Calculated properties

## MgHfN$_{2}$ [P3m1]
SevenNet-0 (machine-learned potential) results
lowest zone-center optical phonon frequency (negative if imaginary): 124.8 1/cm

## NaAgCdGeSe$_{4}$ [I$\bar{4}$], ε_[100] = +1%, uniaxial
PET-MAD-S 1.6 (machine-learned potential) results
remark: without LO-TO splitting
highest phonon wavenumber at q = 0 (without LO–TO splitting): 265 1/cm

## PtS2Cl6 [P-1]
optB88-vdW results
volume per atom: 24.9 Å^3/atom

## GeNb3C3Sn [Amm2]
r²SCAN results
volume per atom: 16.9 Å^3/atom

## face-centered cubic platinum, (111)-plane biaxial strain: +1.5%
PET-OMAD-S (machine-learned potential) results
strain energy: 4.879 meV atom⁻¹
mean biaxial stress (tension positive): 3.493 GPa

## ScSnN [P$\bar{6}$m2]
r²SCAN-L results
volume per atom: 17.5 Å^3/atom

## ordered HfSi$_{0.25}$Ge$_{0.75}$ [Pm]
GGA-PBEsol results
calculated bandgap: 0.00 eV

## ReFe$_{4}$ [I4/mmm]
PBEsol+DMFT results
largest long-lived d-shell local moment in the paramagnetic state: 1.951 μ_B
largest instantaneous d-shell magnetic moment: 2.445 μ_B